Cl on O's site in amorphous InGaZnO4 of low density (5.24 g/cm³), at an O site originally bonded to Ga at 1.81 Å, Ga at 1.86 Å, Zn at 2.00 Å / DD-PBE0 (remark: a learned potential made the glass; not checked against measurements; one site in one model; the ion has left its site, so it's more like an interstitial near a neutral vacancy) / transition level (+/-) below Ec: -0.04 eV